DFT results

The (100) surface plane of ZnCa2O3 in Cmc21, No. 36 (11.2 Å film) was studied in hybrid DFT (HSE06), where its IP equals 4.17 eV.
The (11-20) surface plane of InNbTaC in P-6m2, No. 187 (4.7 Å film) was studied in r²SCAN+SOC (remark: doubtful: it includes the strain energy of another functional's geometry), where its surface energy σ equals 2.26 J/m2.
The (11-20) surface plane of SnCaTeO6 in P312, No. 149 (7.9 Å film) was studied in hybrid DFT (HSE06), where its electron affinity χ equals 4.83 eV.
A neutral H interstitial in MgCd2SeTe2 in P3m1 (36-atom cell, from the pure elements) was studied in SCAN+rVV10 (remark: doubtful: it includes the strain energy of another functional's geometry), where its defect formation enthalpy ΔH_f equals 1.64 eV.
Within r²SCAN+rVV10, HfSbS4 in C2/m, No. 12 is found to have a near-Fermi-level density of states (DOS, window half-width ≈ 0.2 eV) of 0.290 states/eV per atom.
Sn3As2Se6 in P-3 was studied in DFT-PBEsol, where its near-Fermi-level density of states (DOS, window half-width ≈ 0.4 eV) equals 0.251 states/eV per atom.
Within HISS, the (010) surface of MgZn2Te3 in Cmc21 (11.4 Å film) is found to have a theoretical direct band gap of 3.023 eV.
Within DFT (LDA), PtPu2 in Pnma, No. 62 is found to have a magnetic moment of 3.75 μB per atom.
Cs2Fe4Sb3P in Amm2 was studied in WC (remark: doubtful: it includes the strain energy of another functional's geometry), where its ΔE_mix vs. I4/mmm CsFe2P2 and I4/mmm CsFe2Sb2 equals 73.20 meV atom⁻¹.
The (11-20) surface plane of Ga2SrSi2 in P-3m1, No. 164 (4.2 Å film) was studied in DFT (LDA), where its IP equals 3.82 eV.
The (110) surface plane of Cr2FeSe4 in C2/m, No. 12 (13.6 Å film) was studied in DFT (r2SCAN), where its electron work function equals 5.02 eV.
A neutral In vacancy in Al2InY5 in Fmmm, No. 69 (32-atom cell, from the pure elements) was studied in PET-OMat-S (machine-learned potential), where its defect formation enthalpy ΔH_f equals 2.52 eV.
Within vdW-DF-C09, the (110) surface plane of α-BiLi (21.3 Å film) is found to have a near-Fermi-level density of states (DOS, window half-width ≈ 0.2 eV) of 0.298 states/eV per atom.
Within hybrid DFT (HSE06), Ag3SF2 in Immm, No. 71 is found to have a theoretical band gap E_g of 0.00 eV.
Within MACE-MPA-0 (machine-learned potential), the (010) surface plane of Cu2Au4Ba3 in C2/m, No. 12 (9.2 Å film) is found to have a surface energy σ of 0.58 J/m2.
Within DFT (r2SCAN), a neutral Zr vacancy (site 2 of 2) in MoTiZr2C4 in R3m, No. 160 (32-atom cell, from the pure elements) is found to have a defect formation enthalpy ΔH_f of 7.60 eV.